DFT results

an O vacancy with added 2 H near the interface of amorphous SiO2 on amorphous InGaZnO4 (model 2) (1.2 Å into the amorphous InGaZnO4 from interface 1) was studied in r2SCAN meta-GGA (remark: one site in one model; shallow levels aren't counted; the passivant doesn't stay bonded at the defect; the defect moves or rebonds away from this site), where its only stable charge state within the gap of amorphous InGaZnO₄ equals 4 e.
Within HISS, V_O–F complex near the a-Al₂O₃/a-InGaZnO₄ interface (in the amorphous InGaZnO₄, 2.4 Å away from interface 1) (remark: one site in one model; shallow levels aren't counted) is found to have an only stable charge state within the gap of amorphous InGaZnO₄ of 1 e.
oxygen vacancy (V_O) close to the interface between amorphous HfO₂ and amorphous InGaZnO₄ (in the amorphous InGaZnO₄, 2.4 Å away from interface 1) was studied in HSE06 hybrid DFT (remark: one site in one model; shallow levels aren't counted; includes a wider rearrangement of the stack; a lower structure may be missing), where its only stable charge state within the gap of amorphous InGaZnO₄ equals 2 e.